Simulation summary

r²SCAN gives DyAsTe(101) surface (Pnma) (terminated by DyTe over Te) (remark: 4f levels left out) a computed surface band gap of 0.34 eV.

r2SCAN+rVV10 predicts that C10H12Br10S8(121) surface (P-1) (terminated by H over H and C3H2S4Br4) has a computed surface band gap of 1.33 eV.